Computed values

compound  symmetry  system  functional  remark  result
hexagonal La₂O₃  P-3m1, trigonal  Mn on the La site, net magnetization 3 μB (q = +1), 4 μB (q = 0), metastable geometry for q = +1  HISS + one-dimensional multiphonon theory with HSE06 coupling  one charge is never the lowest (negative U); may be a broken-symmetry spin state; the host also self-traps holes; from an extrapolated curve; such values missed their lab check badly, and real capture can be far faster  direct MPE hole capture cross section at room temperature (initial charge 0) 8.8e-15 cm²
a Si vacancy with added H near the interface of SiO2 on Si(001) (model 3)  -  3.4 Å into the Si from interface 1  DFT (r2SCAN)  one site in one model; shallow levels aren't counted; includes a wider rearrangement of the stack  energetically favored charge state with E_F at the VBM of silicon 1 e; equilibrium defect charge for the Fermi level at E_C of Si -1 e
(101) surface of α-cristobalite SiO₂ with a single-silanol density of 4.9 nm⁻²  -  F atom (bonded to Nb; accepting an H bond from O; one of 4 alike) of intact adsorbed NbF5, areal coverage of 0.61 per square nanometer  r2SCAN ΔSCF on r2SCAN+rVV10 geometries  its lab check passed, but had no case like this  F 1s core ionization energy (relative to the vacuum level of the surface with no adsorbate, calibrated using one experimental peak) 691.48 eV
direct dissociation of CO* to adsorbed C and adsorbed O over Co(0001)  -  -  RPBE//rev-vdW-DF2  not checked against measurements  ΔE_rxn (species adsorbed separately) 0.97 eV
1L HfS₂ on 1L GaS in parallel orientation with AbbA BcA registry  -  stacking listed bottom to top, anions in uppercase, layers strained to a common in-plane lattice constant  HSE06 on r2SCAN+rVV10 geometries  not checked against measurements  VBM relative to the vacuum level above (at 0.20 of the way from Γ to K) -6.655 eV; layer-projected weight of the valence band maximum (VBM) on layer 1 from the bottom 88 %; layer-projected weight of the valence band maximum (VBM) on layer 2 from the bottom 12 %; M-point conduction-band minimum (CBM) measured from the upper-surface vacuum level -4.982 eV; wavefunction weight on layer 1 from the bottom at the conduction band edge E_c 0.00 %; wavefunction weight on layer 2 from the bottom at the conduction band edge E_c 100 %
the aqueous cleavage of the Si-O bond of Si(OSiH3)2(OCH3)-OSiH3 (a cluster model of SiO2) by water (helped by H3PO4)  -  3 further explicit waters, etchant at 1 mol/L, associative path  B3LYP-D4/C-PCM  this method missed its lab check  Gibbs free energy rise ΔG (25 °C, between the two barrier-defining points of ωB97M-V) 92.3 kJ mol⁻¹
substrate-free HfO₂ film 6 cation layers thick, cut parallel to the (001) plane of the tetragonal P42/nmc crystal  -  Miller indices based on a 3.6 × 3.6 × 5.2 Å unit cell, relaxed in-plane lattice constants, areas taken before relaxation, unpassivated  one-shot HSE06 on r2SCAN+rVV10 orbitals and geometries  not checked against measurements  ΔE_bulk of the parent phase relative to the m-phase (P21/c) 155.5 meV per cation
MoSi₂ (C11b), (114)[1-10] symmetric tilt GB, Cl on Si site  -  Si-site substitution, d = 1.6 Å from the GB plane, GB area per solute 0.81 nm²  DFT (r2SCAN)  not checked against measurements  segregation energy E_seg (zero: solute substituting in bulk MoSi₂, negative: bound) -1.56 eV
HfO₂:Al (Pca2₁, 6.25% cation-site substitution, 1.56% of O sites vacant for charge balance)  -  in-plane cell vectors of the polar phase's (001) plane scaled by +1% biaxial strain, own orientation of lowest energy, one special quasi-random Hf₃₀Al₂O₆₃ cell  DFT-LDA  not checked against measurements  energy above the polar Pca2_1 film -4.9 meV per formula unit
gaseous GaCl2(NMe2)  -  name: dichloro(dimethylamido)gallium  r2SCAN-D4//ωB97X-D3(BJ)  this method's mean absolute error is over its lab check's limit  first vertical ionization energy 8.56 eV
the aqueous cleavage of the Ga-O bond of [Ga(OH)3-OSi(OH)3]⁻ (a cluster model of a silicate of Ga) by H3PO4  -  3 further explicit waters, etchant at 1 mol/L, a path on which the metal first binds the new group  r2SCAN-D4/SMD//B3LYP-D4  this method missed its lab check; the change with temperature is unreliable; the metal has fewer neighbors than in many solids, so may react far more easily than its film; the metal may hold too few waters; ωB97M-V's barriers on metals are below measured ones; forms with a further bridge, which can be much lower, were left out  log10 of the Eyring rate constant per bond (s⁻¹) at 80 °C and 1 M etchant 8.2; log10 of the Eyring rate constant per bond (s⁻¹) at 160 °C and 1 M etchant 9.0
ZrO₂:Fe (Pca2₁, 6.25% cation-site substitution, 1.56% of O sites vacant for charge balance)  -  zero stress, one Zr₃₀Fe₂O₆₃ SQS supercell, best unconstrained minimum-energy path found for switching 32 f.u.  HSE06 on r2SCAN+rVV10 geometries  -  calculated bandgap energy (at the transition state) 3.89 eV
the 180° domain wall on (31-40) in wurtzite GaP  -  an IDB* with a kink every 3½ cells, whose step moves those kinks, at -3% biaxial strain across the polar axis  r2SCAN+rVV10  not checked against measurements; small changes of the gap are unreliable  calculated bandgap energy (of a single domain, on the supercell's k-mesh) 1.51 eV; calculated bandgap energy (with the walls, on the supercell's k-mesh) 1.50 eV; valence-band edge shift with respect to the single domain -0.03 eV; conduction band offset relative to a single domain -0.03 eV
beta-Si₃N₄  P6₃/m, hexagonal  As on the Si site, charge -2, spin 1/2, about C1 symmetry, nucleus: Si with 4 N at 1.64 to 1.78 Å, 3.54 Å from the atom with the most spin  PBEsol on HSE06 geometries  this charge is never the stable one; the isotropic part lacks core polarization  ²⁹Si isotropic hyperfine coupling constant 2.42 MHz; anisotropic ²⁹Si hyperfine constant b (A∥ = a + 2b) -2.02 MHz
gas-phase dissociative ionization e⁻ + Co(allyl)(CO)3 → Co(CO)3⁺ + allyl + 2 e⁻  -  -  PBE0-D3(BJ)//ωB97X-D3(BJ)  not checked against measurements; the double hybrid and the other functionals disagree  minimum energy thermochemically required for the reaction at 0 K 9.28 eV
AlNi  Pm-3m, cubic  Ru on the Ni site  LAK + defect scattering theory  not checked against measurements  Δρ_0/c in the dilute limit 6.08 μΩ cm per at.%
single O₂ molecule in an interstitial position in low-density (5.53 g/cm³) amorphous InGaZnO₄  -  void-adjacent site where it sits as triplet O₂ in charge state 0, neither O bonded to a metal  DD-PBE0  a learned potential made the glass; not checked against measurements, and a related check on crystals missed; one site in one model  (0/2-) thermodynamic transition level below the conduction band edge 1.00 eV
heavily doped InP (F-43m) with 3.12% substitution of In by Si ([Si] = 6.1×10²⁰ cm⁻³)  -  periodic doping, neutral charge state, lattice vectors held at pristine r2SCAN+rVV10 values, SOC off  HSE06 on r2SCAN geometries  not checked against measurements  M_rms·V_cell for dopant scattering of electrons (q = 0.93 Å⁻¹, states 0.90 eV from E_c) 210 eV Å³
polar orthorhombic ZrO₂ (space group Pca2₁)  -  film constrained in plane to the (001) net of the polar phase, biaxially strained by 0%, in its own energetically favored orientation  DFT (PBEsol)  not checked against measurements  shortest pseudocubic lattice parameter 5.051 Å; intermediate pseudocubic lattice constant 5.070 Å; long-axis lattice parameter of the pseudocubic cell 5.257 Å
HgCd2  I4/mmm  r2SCAN structure  LAK  -  ballistic-limit conductance per cross-sectional area, current crossing the (001) plane 0.658 ×10¹⁵ S/m²; ballistic-limit conductance per cross-sectional area, current crossing the (100) plane 0.653 ×10¹⁵ S/m²; ballistic-limit conductance per cross-sectional area, current crossing the (110) plane 0.666 ×10¹⁵ S/m²; ballistic-limit conductance per cross-sectional area, current crossing the (101) plane 0.677 ×10¹⁵ S/m²; ballistic-limit conductance per cross-sectional area, current crossing the (111) plane 0.681 ×10¹⁵ S/m²
O interstitial near the amorphous HfO₂/amorphous In₃GaZn₂O₈ interface  -  z = 5.9 Å into a-HfO₂ (z = 0 at interface 1), bonding neighbors: q = +2, 2 Hf + 1 O, and q = -2, 3 Hf  HISS  one site in one model; includes a wider rearrangement of the stack; the defect moves or rebonds away from this site; not converged with the cell's size; the same calculation in HSE06 missed its lab check  0/-2 CTL referenced to the VBM of amorphous In₃GaZn₂O₈ 1.95 eV
gaseous GeMe(CF3)  -  name: methyl(trifluoromethyl)germanium  ωB97M-V//ωB97X-D3(BJ)  -  ground state multiplicity M 1
wurtzite AlN with B on 16.7% of the cation sites  -  stress-free, one quasi-random Al40B8N48 cell, uniform polarization reversal through the layered hexagonal structure  DFT (PBEsol)  -  P_sp (half the switching charge along c) 142.2 μC/cm²
the gas-phase reaction GaCl3(py) → GaCl3 + pyridine  -  py: pyridine  CCSD(T)//PBE0-D3(BJ)  -  BDE_298 147.1 kJ mol⁻¹